GeSnO$_{4}$ in P2$_{1}$/c; HSE06@PBE; calculated energy gap 2.47 eV
NiAs-type SnCu in P6$_{3}$/mmc; PBEsol; calculated energy gap 0.00 eV